{"compound": "Cu2CdSnTe3S", "space_group": "Cm, No. 8", "system": "(010) surface", "method": "the study of adsorption in HSE06 (starting from r2SCAN+rVV10's structures)", "remark": "at this coverage", "E_ads of CH3 (HSE06) [eV]": 2.06}